Crystal; Case; Functional; Result
gaseous CuEt⁻; doublet, anion of: ethylcopper; ωB97X-D3(BJ); Cu-C distance (center to ligand) 1.979 Å
ligand-exchange pathway from CuI + Al(CH3)3 to Cu(CH3) + Al(CH3)2I in the gas phase; -; ωB97X-D3(BJ); "Cu-C distance (new bond in the first product) 1.91 Å; Cu-C Mayer bond order (new bond in the first product) 1.11; Hirshfeld charge on the Cu in the first product 0.27 e; Al-I distance (new bond in the second product) 2.47 Å; Al-I Mayer bond order (new bond in the second product) 1.13; Hirshfeld charge on the Al in the second product 0.53 e"
gaseous CuCp(PF3); -; PBE0-D3(BJ); "Cu-C distance (centre to ligand) 2.163 Å; Cu-P distance (centre to ligand) 2.044 Å; intrinsic atomic orbital charge on the central Cu 0.76 e; Bader charge on the central Cu 0.41 e"
gaseous Cu(CO)3⁻; singlet, anion of: tricarbonylcopper; ωB97X-D3(BJ); "Cu-C distance (center to ligand) 1.824 Å; C-Cu-C angle 120 degrees"
gaseous CuCp(PMe3); -; PBE0-D3(BJ); "Cu-C distance (centre to ligand) 2.195 Å; Cu-P distance (centre to ligand) 2.111 Å; intrinsic atomic orbital charge on the central Cu 0.69 e; Bader charge on the central Cu 0.34 e"
gaseous CuCp; -; PBE0-D3(BJ); "Cu-C distance (centre to ligand) 2.158 Å; intrinsic atomic orbital charge on the central Cu 0.89 e; Bader charge on the central Cu 0.54 e"
the product complex of the gas-phase silylation Cu(P(CH3)3)Cp + SiH4 → Cu(P(CH3)3)(SiH3) + CpH; singlet; ωB97X-D3(BJ); "Cu-C distance (bond that the reaction breaks) 2.08 Å; Cu-C Mayer bond order (bond that the reaction breaks) 0.98; H-Si distance (bond that the reaction breaks) 3.20 Å; H-Si Mayer bond order (bond that the reaction breaks) 0.00; Cu-Si distance (bond that the reaction forms) 2.31 Å; Cu-Si Mayer bond order (bond that the reaction forms) 0.83"